Calculations on Tl3AsS3 (space group R3m, rhombohedral) with r2SCAN and r2SCAN+rVV10 (remark: signs depend on the cell's orientation) yield an electrons' part of the Pockels coefficient (r51) of 1.40 pm/V, an electrons' part of the Pockels coefficient (r13) of 1.22 pm/V, an electrons' part of the Pockels coefficient (r33) of -0.58 pm/V and an electrons' part of the Pockels coefficient (r22) of 0.50 pm/V.
Calculations on Sr4GeTe5 (space group I4, tetragonal) with r2SCAN and r2SCAN+rVV10 (remark: signs depend on the cell's orientation) yield an electrons' part of the Pockels coefficient (r51) of -1.10 pm/V, an electrons' part of the Pockels coefficient (r33) of -3.37 pm/V, an electrons' part of the Pockels coefficient (r13) of -0.99 pm/V and an electrons' part of the Pockels coefficient (r41) of 0.00 pm/V.
Calculations on Cs2Ag2ZrTe4 (space group C222, orthorhombic) with r2SCAN and r2SCAN+rVV10 (remark: signs depend on the cell's orientation) yield an electrons' part of the Pockels coefficient (r41) of -1.09 pm/V, an electrons' part of the Pockels coefficient (r52) of -0.95 pm/V and an electrons' part of the Pockels coefficient (r63) of -1.07 pm/V.
With r2SCAN meta-GGA, we obtain for BaGe2P2 (space group P4_2mc, tetragonal) (remark: signs depend on the cell's orientation) an electrons' part of the Pockels coefficient (r33) of -3.02 pm/V, an electrons' part of the Pockels coefficient (r51) of -0.58 pm/V and an electrons' part of the Pockels coefficient (r13) of -0.54 pm/V.
With r2SCAN meta-GGA, we obtain for cesium molybdenyl iodate (space group Pna2_1, orthorhombic) (remark: signs depend on the cell's orientation) an electrons' part of the Pockels coefficient (r33) of 3.30 pm/V, an electrons' part of the Pockels coefficient (r42) of 1.23 pm/V, an electrons' part of the Pockels coefficient (r23) of 1.35 pm/V, an electrons' part of the Pockels coefficient (r51) of 0.39 pm/V and an electrons' part of the Pockels coefficient (r13) of 0.40 pm/V.
Calculations on Cd2TeSe (space group I-42d) with r2SCAN and r2SCAN+rVV10 (remark: signs depend on the cell's orientation) yield an electrons' part of the Pockels coefficient (r63) of 4.09 pm/V and an electrons' part of the Pockels coefficient (r41) of 4.06 pm/V.
With r2SCAN meta-GGA, we obtain for Sr2ScGaO5 (space group Ima2) (remark: signs depend on the cell's orientation) an electrons' part of the Pockels coefficient (r33) of -0.22 pm/V, an electrons' part of the Pockels coefficient (r13) of 0.39 pm/V, an electrons' part of the Pockels coefficient (r51) of 0.38 pm/V, an electrons' part of the Pockels coefficient (r42) of 0.21 pm/V and an electrons' part of the Pockels coefficient (r23) of 0.20 pm/V.
Calculations on AsOF (space group Cc, monoclinic) with r2SCAN and r2SCAN+rVV10 (remark: signs depend on the cell's orientation) yield an electrons' part of the Pockels coefficient (r11) of -0.97 pm/V, an electrons' part of the Pockels coefficient (r62) of 0.30 pm/V, an electrons' part of the Pockels coefficient (r33) of 0.01 pm/V, an electrons' part of the Pockels coefficient (r53) of -0.15 pm/V, an electrons' part of the Pockels coefficient (r23) of 0.33 pm/V and an electrons' part of the Pockels coefficient (r42) of 0.27 pm/V.
With r2SCAN meta-GGA, we obtain for lithium iodate (space group Pna2_1, orthorhombic) (remark: signs depend on the cell's orientation) an electrons' part of the Pockels coefficient (r33) of 1.93 pm/V, an electrons' part of the Pockels coefficient (r51) of 2.31 pm/V, an electrons' part of the Pockels coefficient (r23) of 1.60 pm/V, an electrons' part of the Pockels coefficient (r42) of 1.86 pm/V and an electrons' part of the Pockels coefficient (r13) of 2.03 pm/V.
With r2SCAN meta-GGA, we obtain for Cu2CdSiS4 (space group I-42m, tetragonal) (remark: signs depend on the cell's orientation) an electrons' part of the Pockels coefficient (r41) of 0.37 pm/V and an electrons' part of the Pockels coefficient (r63) of 0.37 pm/V.
Calculations on CdBeTe2 (space group I-42d, tetragonal) with r2SCAN and r2SCAN+rVV10 (remark: signs depend on the cell's orientation) yield an electrons' part of the Pockels coefficient (r63) of -2.27 pm/V and an electrons' part of the Pockels coefficient (r41) of -2.44 pm/V.
Calculations on ZrSnO4 (space group I-4m2) with r2SCAN meta-GGA (remark: signs depend on the cell's orientation) yield an electrons' part of the Pockels coefficient (r51) of 0.37 pm/V and an electrons' part of the Pockels coefficient (r13) of 0.38 pm/V.
Calculations on Bi(TeO3)F (space group Pca2_1, orthorhombic) with r2SCAN meta-GGA (remark: signs depend on the cell's orientation) yield an electrons' part of the Pockels coefficient (r13) of -0.41 pm/V, an electrons' part of the Pockels coefficient (r23) of -0.16 pm/V, an electrons' part of the Pockels coefficient (r33) of -1.23 pm/V, an electrons' part of the Pockels coefficient (r51) of -0.45 pm/V and an electrons' part of the Pockels coefficient (r42) of -0.17 pm/V.
With r2SCAN meta-GGA, we obtain for Bi2MgTiO6 (space group P1) (remark: signs depend on the cell's orientation) an electrons' part of the Pockels coefficient (r11) of -1.19 pm/V, an electrons' part of the Pockels coefficient (r22) of -1.11 pm/V, an electrons' part of the Pockels coefficient (r12) of -0.11 pm/V, an electrons' part of the Pockels coefficient (r62) of -0.53 pm/V, an electrons' part of the Pockels coefficient (r51) of 0.60 pm/V and an electrons' part of the Pockels coefficient (r33) of 0.44 pm/V.
With r2SCAN meta-GGA, we obtain for CuZn2InSe4 (space group I-42m, tetragonal) (remark: signs depend on the cell's orientation) an electrons' part of the Pockels coefficient (r63) of -1.65 pm/V and an electrons' part of the Pockels coefficient (r41) of -1.71 pm/V.
Calculations on Te2SO4F6 (space group P2_12_12_1, orthorhombic) with r2SCAN meta-GGA (remark: signs depend on the cell's orientation) yield an electrons' part of the Pockels coefficient (r41) of -0.49 pm/V, an electrons' part of the Pockels coefficient (r63) of -0.55 pm/V and an electrons' part of the Pockels coefficient (r52) of -0.54 pm/V.
Calculations on YBO2Se (space group Cmc2_1, orthorhombic) with r2SCAN meta-GGA (remark: signs depend on the cell's orientation) yield an electrons' part of the Pockels coefficient (r51) of -0.22 pm/V, an electrons' part of the Pockels coefficient (r13) of -0.18 pm/V, an electrons' part of the Pockels coefficient (r42) of -0.26 pm/V, an electrons' part of the Pockels coefficient (r33) of 0.24 pm/V and an electrons' part of the Pockels coefficient (r23) of -0.31 pm/V.
Calculations on Zn3InAlSe6 (space group R3, rhombohedral) with r2SCAN and r2SCAN+rVV10 (remark: signs depend on the cell's orientation) yield an electrons' part of the Pockels coefficient (r33) of -2.50 pm/V, an electrons' part of the Pockels coefficient (r13) of 1.04 pm/V, an electrons' part of the Pockels coefficient (r51) of 1.02 pm/V, an electrons' part of the Pockels coefficient (r22) of 0.56 pm/V, an electrons' part of the Pockels coefficient (r41) of 0.00 pm/V and an electrons' part of the Pockels coefficient (r11) of -0.12 pm/V.
With r2SCAN meta-GGA, we obtain for Y2TiMoO8 (space group I-4, tetragonal) (remark: signs depend on the cell's orientation) an electrons' part of the Pockels coefficient (r41) of -1.12 pm/V, an electrons' part of the Pockels coefficient (r63) of -1.05 pm/V, an electrons' part of the Pockels coefficient (r13) of -0.44 pm/V and an electrons' part of the Pockels coefficient (r51) of -0.47 pm/V.
With r2SCAN and r2SCAN+rVV10, we obtain for Mg2CdSe3 (space group Cc, monoclinic) (remark: signs depend on the cell's orientation) an electrons' part of the Pockels coefficient (r33) of 1.84 pm/V, an electrons' part of the Pockels coefficient (r21) of 1.28 pm/V, an electrons' part of the Pockels coefficient (r62) of 1.28 pm/V, an electrons' part of the Pockels coefficient (r11) of -1.26 pm/V, an electrons' part of the Pockels coefficient (r23) of -0.91 pm/V and an electrons' part of the Pockels coefficient (r42) of -0.91 pm/V.
With r2SCAN meta-GGA, we obtain for CdSiN2 (space group I-42d, tetragonal) (remark: signs depend on the cell's orientation) an electrons' part of the Pockels coefficient (r63) of -0.53 pm/V and an electrons' part of the Pockels coefficient (r41) of -0.56 pm/V.
With r2SCAN and r2SCAN+rVV10, we obtain for potassium disulfide (space group P-62m, hexagonal) (remark: signs depend on the cell's orientation) an electrons' part of the Pockels coefficient (r11) of 0.06 pm/V.
With r2SCAN and r2SCAN+rVV10, we obtain for Mg3Te2Se (space group Cc, monoclinic) (remark: signs depend on the cell's orientation) an electrons' part of the Pockels coefficient (r33) of 1.54 pm/V, an electrons' part of the Pockels coefficient (r11) of -1.06 pm/V, an electrons' part of the Pockels coefficient (r62) of 1.06 pm/V, an electrons' part of the Pockels coefficient (r21) of 1.06 pm/V, an electrons' part of the Pockels coefficient (r42) of -0.75 pm/V and an electrons' part of the Pockels coefficient (r51) of -0.74 pm/V.
Calculations on HfZrSeS5 (space group Pm, monoclinic) with r2SCAN and r2SCAN+rVV10 (remark: signs depend on the cell's orientation) yield an electrons' part of the Pockels coefficient (r11) of 5.59 pm/V, an electrons' part of the Pockels coefficient (r33) of 0.72 pm/V, an electrons' part of the Pockels coefficient (r21) of 0.32 pm/V, an electrons' part of the Pockels coefficient (r62) of 0.32 pm/V, an electrons' part of the Pockels coefficient (r51) of -0.63 pm/V and an electrons' part of the Pockels coefficient (r13) of -0.31 pm/V.
With r2SCAN and r2SCAN+rVV10, we obtain for SiAs4Se8 (space group F-43m, cubic) (remark: signs depend on the cell's orientation) an electrons' part of the Pockels coefficient (r41) of 0.57 pm/V.
Calculations on PtOF2 (space group Pca21) with r2SCAN and r2SCAN+rVV10 (remark: signs depend on the cell's orientation) yield an electrons' part of the Pockels coefficient (r13) of 2.47 pm/V, an electrons' part of the Pockels coefficient (r51) of 2.51 pm/V, an electrons' part of the Pockels coefficient (r23) of -1.42 pm/V, an electrons' part of the Pockels coefficient (r33) of 0.56 pm/V and an electrons' part of the Pockels coefficient (r42) of -0.87 pm/V.
Calculations on gallium(III) telluride (space group Imm2, orthorhombic) with r2SCAN and r2SCAN+rVV10 (remark: signs depend on the cell's orientation) yield an electrons' part of the Pockels coefficient (r13) of 9.91 pm/V, an electrons' part of the Pockels coefficient (r51) of 10.1 pm/V, an electrons' part of the Pockels coefficient (r33) of 4.21 pm/V, an electrons' part of the Pockels coefficient (r42) of -4.04 pm/V and an electrons' part of the Pockels coefficient (r23) of -4.03 pm/V.
Calculations on ordered Mg0.5Cd0.5Se (space group Pmc2_1, orthorhombic) with r2SCAN and r2SCAN+rVV10 (remark: signs depend on the cell's orientation) yield an electrons' part of the Pockels coefficient (r33) of 1.77 pm/V, an electrons' part of the Pockels coefficient (r23) of -0.92 pm/V, an electrons' part of the Pockels coefficient (r51) of -0.82 pm/V, an electrons' part of the Pockels coefficient (r42) of -0.90 pm/V and an electrons' part of the Pockels coefficient (r13) of -0.83 pm/V.
With r2SCAN and r2SCAN+rVV10, we obtain for CaGeTe2 (space group Pm, monoclinic) (remark: signs depend on the cell's orientation) an electrons' part of the Pockels coefficient (r62) of -11.3 pm/V, an electrons' part of the Pockels coefficient (r33) of 9.81 pm/V, an electrons' part of the Pockels coefficient (r11) of -5.67 pm/V, an electrons' part of the Pockels coefficient (r21) of -8.60 pm/V, an electrons' part of the Pockels coefficient (r31) of 0.33 pm/V and an electrons' part of the Pockels coefficient (r13) of -0.38 pm/V.
Calculations on Sb2TeS2 (space group R3m) with r2SCAN and r2SCAN+rVV10 (remark: signs depend on the cell's orientation) yield an electrons' part of the Pockels coefficient (r51) of -3.67 pm/V, an electrons' part of the Pockels coefficient (r22) of -5.22 pm/V, an electrons' part of the Pockels coefficient (r33) of -2.91 pm/V and an electrons' part of the Pockels coefficient (r13) of -1.90 pm/V.
Calculations on LiNbO2 (space group R3m) with r2SCAN meta-GGA (remark: signs depend on the cell's orientation) yield an electrons' part of the Pockels coefficient (r22) of 2.48 pm/V, an electrons' part of the Pockels coefficient (r33) of -0.71 pm/V, an electrons' part of the Pockels coefficient (r51) of -0.03 pm/V and an electrons' part of the Pockels coefficient (r13) of -0.01 pm/V.
Calculations on Ag2SiS3 (space group Cmc2_1, orthorhombic) with r2SCAN meta-GGA (remark: signs depend on the cell's orientation) yield an electrons' part of the Pockels coefficient (r51) of 1.08 pm/V, an electrons' part of the Pockels coefficient (r13) of 1.14 pm/V, an electrons' part of the Pockels coefficient (r42) of 1.06 pm/V, an electrons' part of the Pockels coefficient (r23) of 1.08 pm/V and an electrons' part of the Pockels coefficient (r33) of -0.18 pm/V.